Calculated properties

crystal	case	theory	remark	result
amorphous indium gallium zinc oxide with an atomic ratio of In:Ga:Zn = 1:3:6	O atom (bonded to 1 In and 2 Zn; 2.22 Å from the defect) at interstitial H (charge +1; as a hydroxyl; nearest metals Zn at 2.5 Å, In at 2.5 Å, Zn at 2.8 Å, In at 2.8 Å and Zn at 2.8 Å)	LAK on r2SCAN geometries	such values missed their lab check; a learned potential made the glass; the sign means little, as η is near 1	C_Q (e²qQ/h) of ¹⁷O -3.50 MHz
amorphous indium gallium zinc oxide with an atomic ratio of In:Ga:Zn = 1:1:2	O atom (bonded to 1 In, 1 Ga and 2 Zn at 1.94 to 2.14 Å), non-defective cell, melt-quench realization 5	LAK on r2SCAN geometries	such values missed their lab check; a learned potential made the glass	C_Q (e²qQ/h) of ¹⁷O 2.72 MHz
amorphous InGaZnO4 of low density (5.53 g/cm³)	O atom (bonded to 1 In and 2 Ga; 2.67 Å from the defect) at an O vacancy holding one H (charge -1; as H on metal; the missing O was bonded to 2 In, 1 Ga and 1 Zn; nearest metals Zn at 1.6 Å, In at 2.0 Å, In at 2.7 Å, Ga at 3.3 Å and Zn at 3.4 Å)	r2SCAN	such values missed their lab check; a learned potential made the glass; metals trap two of the electrons, and in HSE06 such forms are almost never as stable as charge +1; includes a lasting rearrangement of the glass; the sign means little, as η is near 1	C_Q (e²qQ/h) of ¹⁷O 3.62 MHz; quadrupolar asymmetry 1
amorphous In-Ga-Zn oxide (In:Ga:Zn = 5:1:3)	O atom (bonded to 2 In and 1 Zn; to 3 In and 1 Zn without the defect; 3.50 Å from the defect) at interstitial H (charge -1; as H on metal; nearest metals Zn at 1.7 Å, In at 1.7 Å, Zn at 2.5 Å, In at 3.1 Å and In at 3.3 Å)	LAK on r2SCAN geometries	such values missed their lab check; a learned potential made the glass; usually not the lowest form at this charge	C_Q (e²qQ/h) of ¹⁷O 4.03 MHz
amorphous gallium zinc oxide with an atomic Ga:Zn ratio of 1:2	O atom (bonded to 1 Ga and 2 Zn; 4.00 Å from the defect) at an O vacancy holding one H (charge +1; as H on metal; the missing O was bonded to 4 Zn; nearest metals Zn at 1.8 Å, Zn at 2.0 Å, Zn at 2.5 Å, Zn at 3.0 Å and Ga at 3.0 Å)	LAK on r2SCAN geometries	such values missed their lab check; a learned potential made the glass	C_Q (e²qQ/h) of ¹⁷O 4.69 MHz
amorphous indium gallium zinc oxide with an atomic ratio of In:Ga:Zn = 2:1:1	O atom (bonded to 2 In and 1 Ga; 2.84 Å from the defect) at an O vacancy holding one H (charge -1; as H on metal; the missing O was bonded to 2 In and 1 Ga; nearest metals Ga at 1.5 Å, In at 1.7 Å, In at 2.3 Å, Ga at 3.8 Å and In at 3.9 Å)	r2SCAN	such values missed their lab check; a learned potential made the glass; metals trap two of the electrons, and in HSE06 such forms are almost never as stable as charge +1	C_Q (e²qQ/h) of ¹⁷O 5.60 MHz; quadrupolar asymmetry 0.66
amorphous indium gallium zinc oxide with an atomic ratio of In:Ga:Zn = 1:4:1	O atom (of a hydroxyl; neighbours Ga at 2.01 Å (which has 5 O), Ga at 2.11 Å (6 O), In at 2.25 Å (5 O); H at 0.991 Å; 0.99 Å from the defect) at an O vacancy holding two H (charge +2; as one H on metal and a hydroxyl; the missing O was bonded to 3 Ga; nearest metals Ga at 1.8 Å, Ga at 2.4 Å, Ga at 2.8 Å, Ga at 2.9 Å and Ga at 3.1 Å)	r2SCAN	such values missed their lab check; a learned potential made the glass	C_Q (e²qQ/h) of ¹⁷O -3.94 MHz; quadrupolar asymmetry 0.65
amorphous indium gallium oxide with an atomic In:Ga ratio of 1:2	O atom (bonded to 1 In and 2 Ga; 3.34 Å from the defect) at an O vacancy (charge 0; the missing O was bonded to 2 In and 2 Ga; nearest metals Ga at 1.8 Å, In at 1.8 Å, Ga at 2.2 Å, In at 2.8 Å and Ga at 3.5 Å)	HSE06 on r2SCAN geometries	such values missed their lab check; a learned potential made the glass; includes a lasting rearrangement of the glass	C_Q (e²qQ/h) of ¹⁷O 4.88 MHz